Compound	Symmetry	Functional	Result
CaFeBN	P4/nmm	HSE06	calculated band gap 0.00 eV
Mn-Pt-Ga compound Mn3Pt4Ga	I4/mmm	r2SCAN	plasma energy 3.91 eV; r.m.s. Fermi speed 6.52 ×10⁵ m/s; product of resistivity and mean free path 22.2 ×10⁻¹⁶ Ω m²; ħω_p,min 3.66 eV; ħω_p (max) 4.38 eV; ρλ product along the best axis 17.9 ×10⁻¹⁶ Ω m²
KIF2	R-3m	HSE06	calculated band gap 3.07 eV
CoBO3	P-1	r2SCAN+U	net magnetization 0.00 Bohr magnetons per atom
Sc-Mg-Al compound Sc5MgAl6	Immm	r2SCAN	R(450 nm) 58 %; R(550 nm) 58 %; R(633 nm) 59 %; R(650 nm) 60 %
Ca2Mg3Ga2	C2/m	r2SCAN	magnitude of e²qQ/h at the Ga site 22.7 MHz; max. NQR freq. (Ga) 11.5 MHz
Ba2Mg2GeSi	P4mm	HSE06	calculated band gap 0.00 eV
P2SeO7	Pa-3	r2SCAN	second-order elastic constant C11 155 GPa; second-order elastic constant C12 33.0 GPa; second-order elastic constant C44 11.1 GPa